Computed values

HSE06 run on intermetallic LaIrAl2 (R3m) (remark: doubtful: it includes the strain energy of another functional's geometry) finished: formation energy per atom = -0.83 eV/atom
vdW-DF2 run on Na5HCl4 (C2/m) (remark: doubtful: it includes the strain energy of another functional's geometry) finished: formation energy per atom = -1.80 eV/atom
LDA run on Cd5HgS3Se3 (Cm) (remark: doubtful: it includes the strain energy of another functional's geometry) finished: formation energy per atom = -0.53 eV/atom
r2SCAN run on Ca3Au3PSb2 (P-62m) finished: formation energy per atom = -0.82 eV/atom